First-principles data

When ZrGeO4 (space group I41/amd) (under biaxial strain of +1% in the (001) plane, other dimensions fixed) is calculated with HSE06+BSE, the refractive index at 589 nm with excitons is 2.108. In experiments on unstrained MgO (periclase, Fm-3m), the refractive index is 1.66 (at 4300 nm). When MgO (space group Fm-3m) (+4.5% shear strain between [001] and [110]) is calculated with HSE06+BSE, the refractive index at 589 nm with excitons is 1.853. When Mg4SeTe3 (space group R3m) is calculated with G0W0+BSE, the refractive index at 589 nm with excitons is 2.417. When CdAl2O4 (space group P-42m) is calculated with HSE06+BSE, the refractive index at 589 nm with excitons is 1.861. We ran HSE06+BSE on SrBrCl (space group F-43m) and found that its refractive index at 589 nm with excitons is 1.936. We ran HSE06+BSE on GaAlO3 (space group R3m) (at 1.5 GPa) and found that its refractive index at 589 nm with excitons is 1.920. When LuInSb2O8 (space group Cm) is calculated with HSE06+BSE, the refractive index at 589 nm with excitons is 1.982. When GaAl6BN8 (space group P-4m2) (under biaxial strain of +2% in the (001) plane, other dimensions fixed) is calculated with HSE06+BSE, the refractive index at 589 nm with excitons is 2.269. When Mg3ZnO4 (space group Pm-3m) (-3% axial strain in the [111] direction) is calculated with G0W0+BSE, the refractive index at 589 nm with excitons is 1.808. We ran HSE06+BSE on Li3ClI2 (space group Imm2) (biaxially strained by +0.75% in the (001) plane) and found that its refractive index at 589 nm with excitons is 1.983. When K2CdGeO4 (space group I-4) is calculated with HSE06+BSE, the refractive index at 589 nm with excitons is 1.905. We ran G0W0+BSE on Mg3Ga2O6 (space group R3m) (biaxially strained by -1.6% in the (0001) plane) and found that its refractive index at 589 nm with excitons is 1.820. When Mg2Al2S3Te2 (space group P-3m1) (at 1.5 gigapascals) is calculated with HSE06+BSE, the refractive index at 589 nm with excitons is 2.766. We ran HSE06+BSE on Sr2GeO4 (space group I4/mmm) (+0.5% biaxial strain in the (001) plane) and found that its refractive index at 589 nm with excitons is 2.047. We ran G0W0+BSE on Mg2ZnO3 (space group I4/mmm) (+1.2% axial strain in the [110] direction) and found that its refractive index at 589 nm with excitons is 1.866. Experimentally, ZnSiO3 (amorphous) has a refractive index of 1.65 (at 589 nm). We ran HSE06+BSE on ZnSiO3 ilmenite and found that its refractive index at 589 nm with excitons is 1.927. We ran HSE06+BSE on SiAsH (space group R3m) (same cell size and shape as SiPH) and found that its refractive index at 589 nm with excitons is 3.011. When Be3ZnS2Se2 (space group R3m) (biaxially strained by -1.5% in the (0001) plane) is calculated with HSE06+BSE, the refractive index at 589 nm with excitons is 2.474. We ran HSE06+BSE on Cs2CaCl2I2 (space group I4/mmm) (uniaxial ε_[100] = +3%, ε_⊥ = 0) and found that its refractive index at 589 nm with excitons is 1.912. We ran HSE06+BSE on Y2O2Se (space group P-3m1) (uniaxial ε_[11-20] = -3%, ε_⊥ = 0) and found that its refractive index at 589 nm with excitons is 2.412. When Sn3GeO8 (space group P-4m2) is calculated with G0W0+BSE, the refractive index at 589 nm with excitons is 1.965. We ran HSE06+BSE on BaHBrCl (space group Pm) (biaxially strained by +1% in the (001) plane) and found that its refractive index at 589 nm with excitons is 1.937. We ran HSE06+BSE on zinc-blende BeS (space group F-43m) (biaxially strained by +2% in the (111) plane) and found that its refractive index at 589 nm with excitons is 2.494. We ran HSE06+BSE on AlSiCN (space group P3m1) (-2.4% axial strain in the [11-20] direction) and found that its refractive index at 589 nm with excitons is 2.496. We ran HSE06+BSE on Mg3CdO4 (space group Cmmm) and found that its refractive index at 589 nm with excitons is 1.936. When CaPb3Ga4O10 (space group P1) is calculated with G0W0+BSE, the refractive index at 589 nm with excitons is 2.344. As measured, unstrained Mg2GeO4 (spinel, Fd-3m) has a refractive index of 1.768 (at 589 nm). When Mg2GeO4 (space group Fd-3m) (+2% biaxial strain in the (001) plane) is calculated with HSE06+BSE, the refractive index at 589 nm with excitons is 1.855. When cubic perovskite RbTaO3 is calculated with HSE06+BSE, the refractive index at 589 nm with excitons is 2.453. When Ba2H3Br (space group P-3m1) is calculated with G0W0+BSE, the refractive index at 589 nm with excitons is 2.172. When InAl2N3 (space group Imm2) (biaxially strained by +0.5% in the (010) plane) is calculated with HSE06+BSE, the refractive index at 589 nm with excitons is 2.416. As measured, unstrained MgSe (halite type, Fm-3m) has a refractive index of 2.48 (at 589 nm). When zinc-blende MgSe (space group F-43m) (+1.2% biaxial strain in the (001) plane) is calculated with HSE06+BSE, the refractive index at 589 nm with excitons is 2.441. We ran HSE06+BSE on LiTl2AlF6 (space group Fm-3m) and found that its refractive index at 589 nm with excitons is 1.935.